{"formula": "amorphous SiO₂ surface with an OH density of 4.1 nm⁻²", "case": "dicarbonyl(cyclopentadienyl)cobalt adsorbed, 1.45 nm² cell", "xc": "r2SCAN+rVV10", "remark": "not checked against measurements; one patch of a glass that a learned potential made; the slab has a lower form", "molecular adsorption energy (negative if bound) [eV]": -0.98}
{"formula": "bare Ru(0001) surface", "case": "tricarbonyl(2,3-dimethylbutadiene)ruthenium adsorbed on a full inhibitor layer of pyridine (bound by pyridine → pyridine*; 2.5 per nm²), 1.57 nm² cell", "xc": "optB88-vdW//r2SCAN+rVV10", "remark": "not checked against measurements; it binds more strongly between the inhibitors", "molecular adsorption energy (negative if bound) [eV]": -0.83}
{"formula": "bare W(110) surface", "case": "tetrakis(dimethylamido)molybdenum adsorbed on a full inhibitor layer of butanethiol (bound by BuSH → C4H9* + S* + ½ H2; 2.7 per nm²), 1.48 nm² cell", "xc": "r2SCAN+rVV10", "remark": "not checked against measurements", "molecular adsorption energy (negative if bound) [eV]": -0.97}
{"formula": "NH₂/NH-terminated amorphous Si₃N₄ (4.3 NH₂/nm², 4.3 NH/nm²)", "case": "PCl3 adsorbed, 1.16 nm² cell", "xc": "optB88-vdW//r2SCAN+rVV10", "remark": "not checked against measurements; one patch of a glass that a learned potential made; the adsorbed molecule has a nearly broken bond; the slab has a lower form", "molecular adsorption energy (negative if bound) [eV]": -1.00}
{"formula": "TiN(111) ending in a complete oxygen layer at the would-be nitrogen sites, with every third O atom bonded to H", "case": "tricarbonyl(trimethylenemethane)ruthenium adsorbed on a full inhibitor layer of trimethoxy(propyl)silane (bound by Si(nPr)(OMe)3 + H* → SiC5H13O2* + CH4O; 1.8 per nm²), 1.62 nm² cell", "xc": "r2SCAN+rVV10", "remark": "not checked against measurements", "molecular adsorption energy (negative if bound) [eV]": -0.64}
{"formula": "amorphous Al₂O₃ surface with an OH density of 7.2 nm⁻²", "case": "(1-ethyl-1,4-cyclohexadiene)(ethylbenzene)ruthenium adsorbed, 1.11 nm² cell", "xc": "ωB97M-V//r2SCAN+rVV10", "remark": "not checked against measurements; one patch of a glass that a learned potential made; the slab has a lower form", "molecular adsorption energy (negative if bound) [eV]": -1.34}